DFT results

SrPdIn4 [Cmcm] by DFT (PBEsol) → formation enthalpy -0.49 eV/atom
Br₆Li₂Ru [#148] by DFT-LDA → formation enthalpy -1.14 eV/atom
Al₂GeO₆Si [#157] by DFT (r2SCAN) → formation enthalpy -2.76 eV/atom
CdPbSe₂ [#186] by DFT (r2SCAN) → formation enthalpy -0.63 eV/atom
NbMoW2 [Imm2] by hybrid DFT (HSE06) → formation enthalpy -0.06 eV/atom
HfInZr₆ [#187] by DFT-LDA (remark: doubtful: it includes the strain energy of another functional's geometry) → formation enthalpy -0.09 eV/atom
Cu₄Ge [#125] by SCAN (remark: doubtful: it includes the strain energy of another functional's geometry) → formation enthalpy 0.12 eV/atom
Hf5Rh4Cu [P4/mmm] by DFT (PBEsol) → formation enthalpy -0.69 eV/atom
AuLa₂MnN [#123] by DFT (r2SCAN) → formation enthalpy -0.91 eV/atom
FeIn₆Os [#31] by PET-OMat-S (machine-learned potential) → formation enthalpy 0.03 eV/atom
BaSrSn2O4 [Pmm2] by PBEsol+D3(BJ) (remark: doubtful: it includes the strain energy of another functional's geometry) → formation enthalpy -2.03 eV/atom
SnAg2InBi [P3m1] by DFT (PBEsol) → formation enthalpy 0.03 eV/atom
HfZr5Ga2O2 [Amm2] by DFT (r2SCAN) → formation enthalpy -1.49 eV/atom
orthorhombic BrTl by TM (remark: doubtful: it includes the strain energy of another functional's geometry) → formation enthalpy -0.96 eV/atom [experimental value: BrTl (CsCl type, Pm-3m): formation enthalpy -173 kJ/mol, or -0.897 eV/atom]
Ag₂Al₂Cu₃ [#12] by DFT (r2SCAN) → formation enthalpy -0.11 eV/atom
Mg8Sb3AsN2 [Amm2] by r2SCAN+D4 (remark: doubtful: it includes the strain energy of another functional's geometry) → formation enthalpy -0.65 eV/atom
ordered Hf₀.₇₅Zr₀.₂₅S₂ [#166] by SevenNet-l3i5+D3(BJ) (machine-learned potential) → formation enthalpy -1.68 eV/atom
AlIn₄P₃Sb₂ [#119] by BEEF-vdW (remark: doubtful: it includes the strain energy of another functional's geometry) → formation enthalpy -0.15 eV/atom
MoN₂Zr [#157] by PET-OMat-S+D3(BJ) (machine-learned potential) → formation enthalpy -1.14 eV/atom
IrS₄Sn [#12] by r2SCAN+D3(BJ) → formation enthalpy -0.51 eV/atom
Co₄Ge₆Zr [#121] by PET-OMat-S (machine-learned potential) → formation enthalpy -0.30 eV/atom
Cs2PdTeO6 [P-3m1] by DFT (r2SCAN) → formation enthalpy -1.30 eV/atom
N₄YZr₄ [#87] by PET-OMAD-S (machine-learned potential) → formation enthalpy -1.79 eV/atom
AgIn₂MnSe₄ [#121] by vdW-DF2 (remark: doubtful: it includes the strain energy of another functional's geometry) → formation enthalpy -0.37 eV/atom
O₂Sn [#12] by DFT (r2SCAN) → formation enthalpy -1.80 eV/atom [experimental value: O2Sn (cassiterite, P42/mnm): formation enthalpy -580.8 kJ/mol (298 K)]
CaMgAgAu4 [I-4m2] by BEEF-vdW → formation enthalpy -0.51 eV/atom
Mo₂Se₆Ta [#8], nanosheet, layer number N = 1 by r2SCAN+D3(BJ) → formation enthalpy -0.71 eV/atom
BiBrCaSeTe [#12] by DFT (PBEsol) → formation enthalpy -1.10 eV/atom
BaSr3Si6 [Amm2] by GAM (remark: doubtful: it includes the strain energy of another functional's geometry) → formation enthalpy -0.07 eV/atom
AgCaLaTe₃ [#11] by SevenNet-l3i5+D3(BJ) (machine-learned potential) → formation enthalpy -1.26 eV/atom
Sr2OTe [Cmcm] by DFT-LDA (remark: doubtful: it includes the strain energy of another functional's geometry) → formation enthalpy -2.31 eV/atom
AgHg₂InS₂Se₂ [#42] by rVV10 (remark: doubtful: it includes the strain energy of another functional's geometry) → formation enthalpy -0.28 eV/atom